wurtzite BP, +2.25% shear, axes [1-100] and [11-20] | DFT-LDA | mean electron mass: 0.34 electron masses [observed: unstrained BP (zincblende, F-43m): electron mass 0.67 m_e (300 K)]
Ba2Au3In4Ga (space group P-4m2) | r2SCAN meta-GGA | calculated band gap: 0.0 eV
Ce2O2Cl5 (space group Cmmm), ε_biax = -1.5% in the (010) plane | r2SCAN meta-GGA | energy relative to the unstrained cell: 5.104 meV/atom | mean in-plane stress, positive in tension: -2.254 GPa
HfTaTeSSe2 (space group C2/m) | TM | density of states within about 0.4 eV of the Fermi level: 0.396 states/eV per atom
WCrP8 (space group C2) | HSE06 hybrid DFT (remark: doubtful: it includes the strain energy of another functional's geometry) | energy of formation: -0.2 eV per atom
Ir2Ni4Sn2C (space group P4/mmm) | r2SCAN meta-GGA | energy of formation: 0.0 eV per atom
NbHf2AlO8 (space group I-4m2) | HSE06 hybrid DFT | calculated band gap: 4.2 eV
Al4InAs4Sb (space group I-4m2) | r2SCAN meta-GGA | energy of formation: -0.5 eV per atom
Mn2LuBaO6 (space group P4/mmm) | OFR2 | energy of formation: -2.5 eV per atom
ordered Sn1.5Si0.5Pb (space group P3m1) | PET-OMAD-S (machine-learned potential) | elastic constant C44: 12.33 GPa | Poisson's ratio (Hill average): 0.337 | longitudinal speed of sound in a polycrystal: 2.970 km/s | transverse speed of sound in a polycrystal: 1.472 km/s | elastic Debye temperature: 151.7 K
Bi2Li2O2SSe (space group P4mm) | HSE06+D3 | calculated smallest direct gap: 2.382 eV
Pb2AgLiTe2F2 (space group P-4m2) | r2SCAN meta-GGA | mean electron mass: 0.26 electron masses